{"compound": "SeZr", "space_group": "P63/mmc, hexagonal", "method": "revPBE", "near-Fermi-level density of states (DOS, window half-width ≈ 0.2 eV) [states/eV per atom]": 0.366, "mean Fermi speed [10⁵ m/s]": 4.140}
{"compound": "Co4NbTa", "space_group": "F-43m, cubic", "system": "[001] axis strained uniaxially by -1.6%", "method": "DFT (PBE)", "near-Fermi-level density of states (DOS, window half-width ≈ 0.2 eV) [states/eV per atom]": 1.519, "spin polarisation of the electronic states near the Fermi level [%]": -11.97, "largest local magnetic moment (spin contribution) [μ_B]": 0.254, "elastic strain energy [meV/atom]": 2.840, "σ (uniaxial, tension positive) [GPa]": -4.333}
{"compound": "Ni2RuTa", "space_group": "P4/mmm, tetragonal", "method": "DFT (PBE)", "near-Fermi-level density of states (DOS, window half-width ≈ 0.2 eV) [states/eV per atom]": 0.879, "mean Fermi speed [10⁵ m/s]": 2.444, "G_Hill [GPa]": 111.4, "E_VRH [GPa]": 289.0, "elastic stiffness c11 [GPa]": 342.2, "elastic stiffness c12 [GPa]": 215.3}
{"compound": "Co7Rh", "space_group": "Fmmm, orthorhombic", "method": "vdW-DF-cx", "near-Fermi-level density of states (DOS, window half-width ≈ 0.2 eV) [states/eV per atom]": 1.259, "spin polarisation of the electronic states near the Fermi level [%]": -55.61, "largest local magnetic moment (spin contribution) [μ_B]": 1.669}
{"compound": "Cr4ZrVC4", "space_group": "C2/m", "method": "DFT-LDA", "near-Fermi-level density of states (DOS, window half-width ≈ 0.2 eV) [states/eV per atom]": 0.981, "largest local magnetic moment (spin contribution) [μ_B]": 0.000}
{"compound": "B4Co2MnNi", "space_group": "Pm, monoclinic", "method": "DFT-LDA", "near-Fermi-level density of states (DOS, window half-width ≈ 0.2 eV) [states/eV per atom]": 0.506, "spin polarisation of the electronic states near the Fermi level [%]": -3.42, "largest local magnetic moment (spin contribution) [μ_B]": 0.508}
{"compound": "B2C2MnRh3", "space_group": "P-6m2, hexagonal", "system": "+2.4% uniaxial deformation along [0001], cell otherwise fixed", "method": "PW91", "near-Fermi-level density of states (DOS, window half-width ≈ 0.2 eV) [states/eV per atom]": 0.303}
{"compound": "TaW7", "space_group": "P2/m, monoclinic", "method": "r2SCAN meta-GGA", "near-Fermi-level density of states (DOS, window half-width ≈ 0.2 eV) [states/eV per atom]": 0.361}
{"compound": "In2NPSr4", "space_group": "Amm2, orthorhombic", "system": "[100] axis strained uniaxially by -1%", "method": "DFT (PBE)", "remark": "doubtful: the average over energy may be far from the value at the Fermi level itself, and can even change the other way", "near-Fermi-level density of states (DOS, window half-width ≈ 0.2 eV) [states/eV per atom]": 0.494}
{"compound": "LaAgO3", "space_group": "Pm-3m", "method": "DFT-LDA", "near-Fermi-level density of states (DOS, window half-width ≈ 0.2 eV) [states/eV per atom]": 0.173}
{"compound": "S2Se2SnV", "space_group": "P-3m1, trigonal", "method": "PBE+D3(BJ)", "near-Fermi-level density of states (DOS, window half-width ≈ 0.2 eV) [states/eV per atom]": 0.264, "spin polarisation of the electronic states near the Fermi level [%]": 70.88, "largest local magnetic moment (spin contribution) [μ_B]": 1.166}
{"compound": "Cr2MoSn6", "space_group": "C222, orthorhombic", "method": "DFT (PBE)", "near-Fermi-level density of states (DOS, window half-width ≈ 0.2 eV) [states/eV per atom]": 0.738, "spin polarisation of the electronic states near the Fermi level [%]": 28.62, "largest local magnetic moment (spin contribution) [μ_B]": 2.937}
{"compound": "Ge", "system": "2D sheet", "method": "WC", "near-Fermi-level density of states (DOS, window half-width ≈ 0.2 eV) [states/eV per atom]": 0.117}
{"compound": "AsCl2Cu3P2", "space_group": "Fmm2, orthorhombic", "method": "PBE+U", "near-Fermi-level density of states (DOS, window half-width ≈ 0.2 eV) [states/eV per atom]": 0.377}
{"compound": "Al3Ni", "space_group": "I4/mmm, tetragonal", "method": "DFT (PBEsol)", "near-Fermi-level density of states (DOS, window half-width ≈ 0.2 eV) [states/eV per atom]": 0.494, "mean Fermi speed [10⁵ m/s]": 6.821, "Drude plasma energy ħω_p averaged over directions [eV]": 7.293, "bare in-plane plasma frequency ω_p,ab [eV]": 7.398, "ħω_p,c [eV]": 7.077, "ρ × λ (directional average) [10⁻¹⁶ Ω m²]": 7.274}
{"compound": "CdH2Li", "space_group": "P4/mmm, tetragonal", "system": "at 10 GPa", "method": "MS2", "near-Fermi-level density of states (DOS, window half-width ≈ 0.2 eV) [states/eV per atom]": 0.148}
{"compound": "Al2AsInSr", "space_group": "P3m1, trigonal", "method": "r2SCAN meta-GGA", "near-Fermi-level density of states (DOS, window half-width ≈ 0.2 eV) [states/eV per atom]": 0.355}
{"compound": "Ge2HfSn", "space_group": "R3m, rhombohedral", "method": "DFT (PBE)", "near-Fermi-level density of states (DOS, window half-width ≈ 0.2 eV) [states/eV per atom]": 0.140}
{"compound": "B2FeMn", "space_group": "P21/m, monoclinic", "system": "-0.5% (001) biaxial strain", "method": "DFT (PBEsol)", "near-Fermi-level density of states (DOS, window half-width ≈ 0.2 eV) [states/eV per atom]": 0.521, "spin polarisation of the electronic states near the Fermi level [%]": -51.76, "largest local magnetic moment (spin contribution) [μ_B]": 1.685, "elastic strain energy [meV/atom]": 0.635, "mean in-plane stress σ_∥ (positive = tensile) [GPa]": -2.561}
{"compound": "Co2HfW", "space_group": "P4/mmm, tetragonal", "method": "DFT (PBEsol)", "near-Fermi-level density of states (DOS, window half-width ≈ 0.2 eV) [states/eV per atom]": 0.958, "mean Fermi speed [10⁵ m/s]": 2.987}
{"compound": "AuLi", "space_group": "P63/mmc, hexagonal", "method": "PBE+D3(BJ)", "near-Fermi-level density of states (DOS, window half-width ≈ 0.2 eV) [states/eV per atom]": 0.243, "mean Fermi speed [10⁵ m/s]": 7.922}
{"compound": "Ca2PtZn", "space_group": "Amm2, orthorhombic", "system": "+1.6% uniaxial deformation along [010], cell otherwise fixed", "method": "DFT (PBE)", "near-Fermi-level density of states (DOS, window half-width ≈ 0.2 eV) [states/eV per atom]": 0.565, "mean Fermi speed [10⁵ m/s]": 4.896, "elastic strain energy [meV/atom]": 0.795, "σ (uniaxial, tension positive) [GPa]": 0.871}
{"compound": "CuInSe2", "space_group": "R3m, rhombohedral", "system": "-2.25% (10-10) biaxial strain", "method": "DFT (PBE)", "near-Fermi-level density of states (DOS, window half-width ≈ 0.2 eV) [states/eV per atom]": 0.130, "elastic strain energy [meV/atom]": 6.667, "mean in-plane stress σ_∥ (positive = tensile) [GPa]": -1.877}
{"compound": "SrCaRuO4", "space_group": "I4mm", "method": "DFT (PBEsol)", "near-Fermi-level density of states (DOS, window half-width ≈ 0.2 eV) [states/eV per atom]": 0.448}
{"compound": "Cu3Pd3Sn2", "space_group": "R-3m, rhombohedral", "method": "revTPSS", "near-Fermi-level density of states (DOS, window half-width ≈ 0.2 eV) [states/eV per atom]": 0.351}
{"compound": "Au2Ga2Se3Te", "space_group": "P3m1", "method": "PBE+D3(BJ)", "near-Fermi-level density of states (DOS, window half-width ≈ 0.2 eV) [states/eV per atom]": 0.358}
{"compound": "N2NbZr", "space_group": "P4/mmm, tetragonal", "system": "[110] axis strained uniaxially by -3%", "method": "DFT (PBE)", "near-Fermi-level density of states (DOS, window half-width ≈ 0.2 eV) [states/eV per atom]": 0.436, "σ (uniaxial, tension positive) [GPa]": -19.33}
{"compound": "osbornite (NTi)", "method": "RPBE", "near-Fermi-level density of states (DOS, window half-width ≈ 0.2 eV) [states/eV per atom]": 0.436, "mean Fermi speed [10⁵ m/s]": 6.876}
{"compound": "HfK2O4Pb", "space_group": "P-3m1, trigonal", "method": "DFT (PBEsol)", "near-Fermi-level density of states (DOS, window half-width ≈ 0.2 eV) [states/eV per atom]": 0.733}
{"compound": "CCa2LaP", "space_group": "P4mm, tetragonal", "system": "+1.5% (001) biaxial strain", "method": "DFT (PBEsol)", "near-Fermi-level density of states (DOS, window half-width ≈ 0.2 eV) [states/eV per atom]": 0.155, "elastic strain energy [meV/atom]": 2.419, "mean in-plane stress σ_∥ (positive = tensile) [GPa]": 0.998}
{"compound": "WMo", "space_group": "Cmmm", "system": "-3.6% biaxial strain in the (001) plane, other dimensions held", "method": "WC", "near-Fermi-level density of states (DOS, window half-width ≈ 0.2 eV) [states/eV per atom]": 0.537, "elastic strain energy [meV/atom]": 97.12, "mean in-plane stress σ_∥ (positive = tensile) [GPa]": -29.81}
{"compound": "MnS", "space_group": "Fm-3m", "measured": "C11 = 143 GPa (NaCl structure)", "method": "DFT (PBEsol)", "remark": "not the ground state", "near-Fermi-level density of states (DOS, window half-width ≈ 0.2 eV) [states/eV per atom]": 0.608, "mean Fermi speed [10⁵ m/s]": 5.773, "spin polarisation of the electronic states near the Fermi level [%]": -19.77, "G_Hill [GPa]": 46.29, "E_VRH [GPa]": 111.2, "elastic stiffness c11 [GPa]": 154.8}